Calculated properties

The reaction [C2H5O]* + Mo(CO)6 → [C2H5O]Mo(CO)5* + CO at a full inhibitor layer of ethanol (bound by EtOH → C2H5O* + ½ H2; 6.7 per nm²) on bare TiN(100) slab (1.78 nm² cell) was studied in r2SCAN+rVV10 (remark: not checked against measurements; from a constrained structure, not a true saddle; its electronic state is in doubt), where its energy barrier with respect to the adsorbed state equals 4.12 eV.
Within transition-state theory on optB88-vdW//r2SCAN+rVV10, the reaction C11H19O2* + H2O → Hthd + OH* at a full inhibitor layer of 2,2,6,6-tetramethyl-3,5-heptanedione (enol) (bound by Hthd + OH* → C11H19O2* + H2O; 1.7 per nm²) on a-HfO2 with an OH site density of 6.7 sites/nm² (1.19 nm² cell, gas at 10 Pa) (remark: r2SCAN+rVV10 missed its lab check on layers' densities and losses; crowded by its periodic images; one patch of a glass that a learned potential made) is found to have an Arrhenius activation energy referenced to the adsorbed state at 250 °C of 1.88 eV, a log10 of the surface reaction rate constant relative to the adsorbed state, k in s⁻¹, T = 250 °C of -5.0, a log10 of the back-reaction rate constant in s⁻¹ at 250 °C of 12.3 and a log10 of the probability of reaction per gas-surface collision at 250 °C of -12.1.
The reaction Ru(EtCp)2 → C14H17Ru* + H* (by C-H scission, on the surface's metal atoms; Ru(EtCp)2 = bis(ethylcyclopentadienyl)ruthenium) on O-precovered W(110) (θ = 0.5 ML, threefold hollows, 2×1 structure) (1.13 nm² cell) was studied in RPBE//r2SCAN+rVV10 (remark: r2SCAN+rVV10 missed its lab check on barriers), where its energy barrier with respect to the adsorbed state equals 1.15 eV and its energy of the transition state with respect to the separated reactants equals 1.64 eV.
H2 adsorbed on amorphous SiO2 at 4.1 OH per nm² with surface O-WCl4* formed via O-H* + WCl5 → O-WCl4* + HCl (1.45 nm² cell) was studied in optB88-vdW//r2SCAN+rVV10 (remark: not checked against measurements; one patch of a glass that a learned potential made; the precursor's own reaction is doubtful; the slab has a lower form), where its molecular adsorption energy (negative if bound) equals -0.09 eV.
Within transition-state theory on r2SCAN+rVV10, the reaction [C4H9S]* + Ta(NtBu)(NMe2)3 → NMe2* + [C4H9S]Ta(NtBu)(NMe2)2 (Ta(NtBu)(NMe2)3 = (tert-butylimido)tris(dimethylamido)tantalum) at a full inhibitor layer of butanethiol (bound by BuSH → C4H9S* + ½ H2; 5.7 per nm²), less one molecule per cell, on bare ruthenium(0001) (1.57 nm² cell, gas at 10 Pa) (remark: not checked against measurements; from a constrained structure, not a true saddle; with estimated vibrations) is found to have a log10(ν / s⁻¹) of the reaction out of the adsorbed state at 250 °C of 9.3 and a log10 of the surface reaction rate constant relative to the adsorbed state, k in s⁻¹, T = 250 °C of -36.6.